DFT results

HSE06 predicts that SrMgAgZn (R3m) (remark: without LO-TO splitting) has a highest Γ-point phonon frequency of 257 cm^-1.
CHGNet 0.3.0+D3(BJ) (machine-learned potential) gives As<sub>2</sub>SSe<sub>2</sub> (R-3m) (+3% biaxial strain in the (0001) plane) a min. optical phonon freq. at Γ (imag. as negative) of -127.1 cm^-1.